Computed values

Q: What does r2SCAN give for MgAgAs-type LuNiSb?
A: The pressure derivative of the band gap is 4.4 meV/GPa, the calculated band gap volume deformation potential is -0.47 eV, the calculated volume deformation potential of the minimum direct band gap is -2.12 eV and the bulk modulus (K) is 105 GPa.

Task: estimate the r2SCAN result for Ge3As4 (P-43m).
Answer: electron DOS effective mass 0.49 m₀, Nc at 300 K 8.7e+18 per cm³, splitting between the lowest and second-lowest conduction bands 0.00 eV, hole eff. mass 0.36 m₀, hole density-of-states effective mass 2.5 m₀ and effective density of states in the valence band at 300 K 9.7e+19 per cm³

Task: estimate the r2SCAN result for Na3LiWO5 (P-1).
Answer: energy spacing of the two uppermost valence bands 0.00 eV

Task: estimate the r2SCAN result for tin-119 Mössbauer spectra of YAgSn3 (Pbcm).
Answer: site-averaged isomer shift δIS (CaSnO3 or SnO2 reference) 2.31 mm/s

Q: What does r2SCAN give for Sr2ZnGa4Ge3 (P-4m2)?
A: The modulus of the zinc nuclear quadrupole coupling e²Qq/h is 11.1 MHz and the highest nuclear quadrupole resonance frequency of zinc is 3.33 MHz.

Q: What does HSE06 give for Na6CaI8 (Fm-3m)?
A: The calculated band-gap energy is 4.88 eV.

Task: estimate the r2SCAN result for Ag5MgSbO6 (P-31c).
Answer: valence-band hole effective mass within the ab plane 1.4 m₀ and hole effective mass along c 1.0 m₀

Q: What does r2SCAN+rVV10 give for BaIr2F12 (P-1)?
A: The mh at 10° to [100] is 10 m₀ and the hole effective mass at 3° from the b axis is 50 m₀.

Task: estimate the r2SCAN result for La4PtGa (P21/m).
Answer: average volume of lanthanum atoms by Bader partitioning 29.3 Å^3, average volume of platinum atoms by Bader partitioning 35.0 Å^3 and average volume of gallium atoms by Bader partitioning 37.0 Å^3

Q: What does r2SCAN give for Cu4SbP10 (R3m)?
A: The CIELAB lightness is 69, the CIELAB a* is 1, the CIELAB b* is 0.00 and the C*ab is 1.

Task: estimate the GW (G0W0@r2SCAN) result for MgScInS4 (Imma).
Answer: calculated band-gap energy 2.27 eV

Q: What does r2SCAN+rVV10 give for C4H4CaO6 (C2/c)?
A: The conduction-band effective mass along b is 4.5 m₀, the me* (6° from a*) is 6.3 m₀ and the electron effective mass at 6° from the c axis is 34 m₀.